First-principles data

FeLa$_{2}$LiO$_{6}$ (R$\bar{3}$), In$_\text{Fe}$, 1 in 4 by SCAN0 (remark: not the ground state) -> theoretical highest occupied to lowest unoccupied eigenvalue gap 1.542 eV, total spin magnetic moment of the cell 11 Bohr magnetons, largest atomic spin magnetic moment 2.919 Bohr magnetons
Al$_{2}$Pt$_{3}$Mn (P4/mmm) by DFT (r2SCAN) -> N(E) within ~0.4 eV of E$_{F}$ 0.301 states/eV per atom, largest atomic spin magnetic moment 4.199 Bohr magnetons
RbCs$_{2}$I$_{3}$ (Immm), (100) facet, 8.0 Å film by hybrid DFT (HSE06) -> theoretical bandgap energy 4.10 eV
Zr$_{2}$MgN (R3m), (11$\bar{2}$0) facet, 8.2 Å film by hybrid DFT (HSE06) -> workfunction 3.12 eV
Ta$_{2}$Ba$_{2}$O$_{7}$ (Cmcm), K$_\text{Ba}$ (12-fold site), 1 in 8 by DFT (PBEsol) -> substitution energy 4.51 eV
Co5GeSi4 (P4/m), (110) surface, 4.5 Å film by DFT (PBEsol) -> workfunction 4.79 eV
HgZnC4N4Se4 (I-4) by DD-r²SCANH -> theoretical largest E$_{g}$ near the Fermi energy 4.357 eV, theoretical highest occupied to lowest unoccupied eigenvalue gap 4.357 eV
In4Ga3AlP8 (Pm), neutral Ga vacancy (site 2 of 3), 32-atom cell by DD-RSH-CAM (remark: doubtful) -> theoretical largest E$_{g}$ near the Fermi energy 1.257 eV, total spin magnetic moment of the cell 0.250 Bohr magnetons, largest atomic spin magnetic moment 0.059 Bohr magnetons
MgSr$_{4}$Ba$_{5}$ (P4/mmm) by r²SCAN+SOC (remark: doubtful: it includes the strain energy of another functional's geometry) -> ΔH$_{f}$ 0.00 eV/atom
CaMg5Ag2 (Immm), (100) surface, 7.2 Å film by hybrid DFT (HSE06) -> workfunction 3.35 eV
LaCo4B4 (P42/n), (001) surface, 7.5 Å film by HISS -> N(E) within ~0.2 eV of E$_{F}$ 0.230 states/eV per atom
Bi$_{4}$Cu$_{3}$La$_{3}$ (I$\bar{4}$3d), Sb$_\text{Bi}$, 1 in 16 by hybrid DFT (HSE06) -> substitution energy -0.42 eV